First-principles data

r2SCAN+D3(BJ) run on AuO2F [C2221] (remark: doubtful) finished: unit cell dimension a = 6.776 angstrom, length of lattice vector b = 7.618 angstrom